First-principles data

When Tb2Ti2O5S2 (I4/mmm) is calculated with r2SCAN (remark: 4f moments left out), the magnetization M is 0.0 μ_B/atom.
When rhombohedral ThCs3Cl7 (R-3m) is calculated with r²SCAN+rVV10, the magnetization M is 0.0 μ_B/atom.
When cubic Sn2Eu6NCl (Fm-3m) is calculated with r2SCAN, the magnetization M is 4.2 μ_B/atom.
When tetragonal InRh5EuAs2 (P4/mmm) is calculated with r2SCAN, the magnetization M is 0.7 μ_B/atom.
When cubic Be15Os6Ni8 (Fm-3m) is calculated with r2SCAN, the magnetization M is 0.0 μ_B/atom.
We ran r²SCAN+rVV10 on hexagonal TcNiLa2O6 (P63/mmc) and found that its magnetization M is 0.0 μ_B/atom.
When monoclinic VCoSiO5 (Cc) is calculated with r²SCAN+U, the magnetization M is 0.0 μ_B/atom.
We ran r²SCAN+U on triclinic Fe6Na3O10 (P1) and found that its magnetization M is 1.1 μ_B/atom.
We ran r2SCAN on tetragonal VNb4Si3 (I4/mcm) and found that its magnetization M is 0.0 μ_B/atom.
When Rb2ZnSiS4 (I-4) is calculated with r²SCAN+rVV10, the magnetization M is 0.0 μ_B/atom.
When hexagonal Pt2TcLi (P-6m2) is calculated with r2SCAN, the magnetization M is 0.0 μ_B/atom.
We ran r2SCAN on tetragonal IrNaGe3 (I4mm) and found that its magnetization M is 0.0 μ_B/atom.
We ran r2SCAN on tetragonal VTiAs (I4/mmm) and found that its magnetization M is 0.0 μ_B/atom.
We ran r2SCAN on orthorhombic TaCsS3 (Cmc21) and found that its magnetization M is 0.0 μ_B/atom.
When tetragonal Co2EuP2 (I4/mmm) is calculated with r2SCAN, the magnetization M is 1.6 μ_B/atom.
We ran r2SCAN on tetragonal perchlorate of potash (KClO4) (I41/a) and found that its magnetization M is 0.0 μ_B/atom.